First-principles data

HSE gives triclinic MgCo5MnO12 (space group P1) a max abs(m) in Mn atomic spheres of 2.63 μB and a max abs(m) in Co atomic spheres of 1.01 μB.

HSE predicts that orthorhombic FeGaF5 (space group Immm) has a max abs(m) in Fe atomic spheres of 3.42 μB.

HSE gives monoclinic Ni2Co3Te3O16 (space group Cm) a max abs(m) in Co atomic spheres of 2.59 μB, a max abs(m) in Ni atomic spheres of 1.71 μB and a max abs(m) in O atomic spheres of 0.20 μB.

HSE predicts that monoclinic CoTi2O5 (space group C2/c) has a max abs(m) in Co atomic spheres of 2.63 μB.